According to rev-vdW-DF2, AlI3 on θ-CuAl2(001), Al-terminated, precovered with acac at 2.2 nm⁻² (1.83 nm² cell, acac: acetylacetonate) (remark: the layer rearranges into a higher form than its reference, and a lower one may exist; the layer has a lower arrangement that the search missed) has a ΔΦ (after minus before adsorption) of 0.35 eV and a maximum harmonic vibrational wavenumber of the adsorbate of 320 cm⁻¹.